Simulation summary

When an isolated sheet of CNb2SSe in P3m1 (1 ML) is calculated with HSE06+D3(BJ), the density of states within about 0.2 eV of the Fermi energy is 0.221 states/eV per atom.

When the (110) surface of Mn2Au3Al in P4mm (7.1 Å film) is calculated with r²SCAN, the mean nearest-neighbour distance is 2.688 Å.